Calculated properties

bare AlN(10-10), surface N atom (bonded to 3 Al, and to Si of the adsorbate; 0.1 Å above the adsorbate-free surface's top heavy atom) beside reacted SiH3(NiPr2) (split into C6H16NSi (on Al and N) and H (on Al)), coverage 1.08 per nm² / r²SCAN+rVV10 (remark: other products may be lower) / N-Al bond length (min) 1.93 Å / maximum bond distance r_max(N–Al) 1.98 Å / N–Si(ads) bond length 1.72 Å